First-principles data

tetragonal AgZn2AlTe4 (I-42m, no. 121) | the study of doping limits (r2SCAN+rVV10, against HSE06's band edges) | lowest Fermi level attainable by p-type doping, referenced to the VBM 0.27 eV | n-type doping limit (E_CBM − EF) 0.97 eV | minimum of the electron and hole doping limits 0.27 eV